Computed values

compound, space group, functional, remark, energy of mixing from Au3Ag4In5 and Sn3Ag4In5 in the Cm structure [meV/atom]
monoclinic intermetallic Sn2AuAg4In5, "Cm, #8", DFT-PBE, doubtful: the cell and its end members may not have kept one structure, 22.25